In on Hf's site near the interface of amorphous HfO2 on amorphous In3GaZn2O8 (0.7 Å into the amorphous HfO2 from interface 2, at a site bonded to 8 O) was studied in TASK (remark: one site in one model; a metastable level in HSE06; the glass itself may hold the carrier; includes a wider rearrangement of the stack; involves a charge at which the stack's own anions bond to each other; the same calculation in HSE06 missed its lab check), where its +1/0 trap level above the valence band edge of amorphous In3GaZn2O8 equals 0.12 eV.
Within HISS, interstitial O atom in the vicinity of the a-Al2O3/a-In3GaZn2O8 interface (2.3 Å deep into amorphous Al2O3 (interface 1), Q = +2 bonded to 2 O, Q = -2 bonded to 1 Al + 1 In + 1 Zn) (remark: one site in one model; the glass itself may hold the carrier; not converged with the cell's size; its depth differs with its charge; the same calculation in HSE06 missed its lab check) is found to have a +2/+1 trap level above the valence band edge of amorphous In3GaZn2O8 of 0.94 eV.